First-principles data

rhombohedral BaAs2O4 (space group R-3m); TASK; hole mass (harmonic mean over directions): 0.906 m_e
rhombohedral B5AlN4P2 (space group R3), +1% biaxial strain in the (0001) plane, other dimensions held; AM05; hole mass (harmonic mean over directions): 0.869 m_e
MgAgScSe3 (space group Cm), on the lattice of MgAgGaSe3; DFT-LDA (remark: doubtful); hole mass (harmonic mean over directions): 1.155 m_e
monoclinic C3H6O (space group P21/c), at 3 GPa; r2SCAN+rVV10; hole mass (harmonic mean over directions): 4.144 m_e
monoclinic CH7N7O4 (space group Pc), +3.6% biaxial strain in the (001) plane; rVV10 (remark: doubtful); hole mass (harmonic mean over directions): 5.189 m_e
Sc3InO6 (space group R3); GGA-PBEsol (remark: doubtful); hole mass (harmonic mean over directions): 2.242 m_e
tetragonal Tl2TeCl4Br2 (space group I4/mmm); GGA-PBEsol; hole mass (harmonic mean over directions): 2.305 m_e
Ga4Al3Sb4As3 (space group Imm2); r²SCAN; hole mass (harmonic mean over directions): 0.145 m_e; shear modulus (Hill average): 37.58 GPa; Young's modulus (Hill average): 93.49 GPa; Poisson's ratio (Hill average): 0.244; Vickers hardness (empirical estimate): 5.674 GPa
trigonal AlInB2N4 (space group P3m1); DFT-LDA; hole mass (harmonic mean over directions): 0.648 m_e; shear modulus (Hill average): 91.96 GPa; Young's modulus (Hill average): 243.7 GPa; elastic constant C11: 320.6 GPa; elastic constant C12: 184.8 GPa
trigonal Zr2Hf2S7Se (space group P3m1), +1% uniaxial strain along [0001]; r²SCAN; hole mass (harmonic mean over directions): 0.328 m_e
BiAs2ScSe2Te4 (space group Pm); r2SCAN+rVV10; hole mass (harmonic mean over directions): 0.281 m_e
orthorhombic AuAgBa4O6 (space group Cmcm); GGA-PBEsol; hole mass (harmonic mean over directions): 0.783 m_e
tetragonal BiSO (space group I4/mmm); r²SCAN; hole mass (harmonic mean over directions): 0.340 m_e
monoclinic C2H6Zn (space group P21/c); r2SCAN+D3(BJ) (remark: doubtful); hole mass (harmonic mean over directions): 1.732 m_e
monoclinic C31H19N3 (space group Cc); rVV10; hole mass (harmonic mean over directions): 3.828 m_e
Na5H4F (space group R-3m), +0.5% biaxial strain in the (0001) plane; GGA-PBEsol; hole mass (harmonic mean over directions): 2.136 m_e; energy relative to the unstrained cell: 0.064 meV/atom; mean in-plane stress, positive in tension: 0.324 GPa
cubic Sn2La2O7 (space group Fd-3m), -3% uniaxial strain along [001]; revTPSS; hole mass (harmonic mean over directions): 0.964 m_e; energy relative to the unstrained cell: 8.025 meV/atom; uniaxial stress, positive in tension: -5.795 GPa
monoclinic Cr2Cu2Ca2TeS5 (space group Pm); HSEsol (remark: doubtful); hole mass (harmonic mean over directions): 0.872 m_e
trigonal GaInP2 (space group P3m1), -0.75% biaxial strain in the (0001) plane; r²SCAN; hole mass (harmonic mean over directions): 0.251 m_e; energy relative to the unstrained cell: 1.406 meV/atom; mean in-plane stress, positive in tension: -1.265 GPa
antipolar orthorhombic HfO2; GGA-PBEsol; hole mass (harmonic mean over directions): 2.102 m_e
monoclinic NbTa3O10 (space group Cm), at 8 GPa; GGA-PBEsol (remark: doubtful); hole mass (harmonic mean over directions): 2.646 m_e
AgCuAl2S4 (space group I-42m), at 20 GPa; GGA-PBEsol; hole mass (harmonic mean over directions): 0.528 m_e
tetragonal SnRb2BrI3 (space group I4mm); r²SCAN; hole mass (harmonic mean over directions): 0.136 m_e
trigonal IrLiS2 (space group P-3m1); TM; hole mass (harmonic mean over directions): 0.760 m_e
monoclinic C7H4NiO2S7 (space group C2/c), at 4 GPa; r2SCAN+D3(BJ); hole mass (harmonic mean over directions): 2.920 m_e
cubic RbCs3Cl4 (space group Im-3m); DFT-LDA; hole mass (harmonic mean over directions): 1.057 m_e
tetragonal InCd2LiSe4 (space group I-42m); r²SCAN; hole mass (harmonic mean over directions): 0.381 m_e
monoclinic C6H14O5 (space group C2), at 1.5 GPa; DFT-LDA (remark: doubtful); hole mass (harmonic mean over directions): 2.256 m_e
monoclinic C7H8Cl2O4 (space group C2), at 2 GPa; rVV10 (remark: doubtful: two programs disagree under rVV10); hole mass (harmonic mean over directions): 7.122 m_e
triclinic Cu8SiGe3S12 (space group P1); r²SCAN; hole mass (harmonic mean over directions): 0.538 m_e
tetragonal HgCd2MgS4 (space group I-42m), +1.6% uniaxial strain along [100], other dimensions held; r²SCAN; hole mass (harmonic mean over directions): 0.476 m_e; median energy of the optical transitions: 6.013 eV; energy relative to the unstrained cell: 1.206 meV/atom; uniaxial stress, positive in tension: 1.148 GPa
MgTiGe2O7 (space group C2); BEEF-vdW; hole mass (harmonic mean over directions): 1.671 m_e